Computed values

TiO2 (α-PbO2 prototype, 16 f.u.) with 1 Y-for-Ti and 1 P-for-Ti substitutions (lowest arrangement found, stress-free) was studied in HSE06 on r2SCAN+rVV10 geometries (remark: the same calculation in r2SCAN+rVV10 missed its lab check; the rutile cell can't hold a distortion that may lower it; the α-PbO2-type cell is partly reconstructed; these methods wrongly put other TiO2 phases below rutile; the α-PbO2-type cell's phonons weren't tested), where its energy difference ΔE relative to the rutile structure equals -26.8 meV per formula unit.
Within r2SCAN+rVV10//rev-vdW-DF2, SiH3SiH2* on C6H6-precovered Si-terminated t-MoSi2(112) (1.8 C6H6 per nm²) (1.65 nm² cell) (remark: the same calculation in rev-vdW-DF2 missed its lab check on clean surfaces) is found to have a formation energy referenced to gas-phase SiH4 and H2 of -0.74 eV.
Within DD-PBE0 on HSE06 geometries, F on O's site next to Y on Hf's site in monoclinic HfO2 (P21/c) (charge -1, spin 1/2, on the O site with 3 Hf at a mean 2.08 Å, about C1 symmetry, nucleus: O with 4 Hf at 2.12 to 2.29 Å, 2.12 Å from the atom with the most spin) is found to have an a_iso(¹⁷O) of -4.22 MHz, an anisotropic part b of the ¹⁷O hyperfine interaction (A∥ = a_iso + 2b) of -7.14 MHz, an oxygen-17 quadrupole coupling constant (QCC) of 0.37 MHz and a Voronoi atomic spin population ρ of 0.090 electrons.
An O atom (bonded to 2 In and 1 Ga; to 2 In and 2 Ga without the defect; 3.68 Å from the defect) at interstitial H (charge -1; as a hydroxyl; nearest metals Ga at 2.5 Å, Ga at 2.6 Å, In at 2.8 Å, In at 3.0 Å and In at 3.1 Å) in amorphous InGaO_x (In/Ga = 1/2) was studied in DFT (r2SCAN) (remark: not checked against measurements; a learned potential made the glass; metals trap two of the electrons, and in HSE06 such forms are almost never as stable as charge +1; includes a lasting rearrangement of the glass; without the cell's charged background, about 0.2 eV higher per unit of positive charge; with the core hole its sign may differ), where its ΔEB(O 1s, initial state) with respect to the pristine-film O average equals -0.56 eV and its O 1s binding energy shift in the initial-state approximation, relative to the same atom without the defect equals -0.91 eV.
Within r2SCAN with half a core hole, an O atom (neighbours In at 2.08 Å (which has 6 O), In at 2.15 Å (6 O), In at 2.17 Å (6 O), In at 2.59 Å (6 O)) in amorphous InZnO_x (In/Zn = 1/1) (defect-free, quenched sample 5, 1 eV broadening, energy scale calibrated to ZnO's measured peak) (remark: not checked against measurements; a learned potential made the glass) is found to have a peak absorption cross section at the oxygen K edge (1st peak out of 4) of 0.82 Mb, an O K-edge XAS peak cross-section (peak 2 of 4) of 1.08 Mb, a σ_peak (O K-edge XAS, peak 3 of 4) of 0.39 Mb and an O K-edge XAS intensity at the top of peak 4 of 4 (as a cross section) of 0.38 Mb.
Within r2SCAN+rVV10, the band of the O-H stretch of weakly hydrogen-bonded OH bonded to Hf and Si (one mode per cell) at the reacting site after the step Al-O-H* + HfCl4 → Al-O-HfCl3* + HCl (earlier: AlMe3 monomer binds at O-H and loses Me as CH4, then H2O replaces the grafted group's Me with OH, releasing CH4 (twice)) on SiO2(101) (α-cristobalite, 4.9 single silanols/nm²) (1.6 nm² cell) (remark: such values missed their lab check in r2SCAN+rVV10; the product may have lower forms) is found to have a ν̃_harm of 3493 1/cm and a vibrational wavenumber in the harmonic approximation with hydrogen exchanged for deuterium of 2543 1/cm.
Within r2SCAN with HSE06 band edges, the W interstitial in cubic InAl3As4 (P-43m) (an ordered alloy) (remark: a lower state may be missing; spin-orbit coupling matters here, and is left out; less sure for a partly filled d or f shell) is found to have a (2+/+) defect level above the top of the valence band of 0.60 eV, a (2+/+) defect level below the bottom of the conduction band of 1.55 eV, a (+/0) defect level above the top of the valence band of 1.11 eV and a donor ionization energy (+/0) of 1.04 eV.
gaseous Se(NHMe)(NEtMe) (name: (ethylmethylamido)(methylamido)selenium) was studied in ωB97X-D3(BJ), where its length of the shortest bond between central Se and ligand N equals 1.820 angstrom, its longest Se–N distance from the central atom to a ligand equals 1.829 angstrom and its N-Se-N bond angle equals 108 °.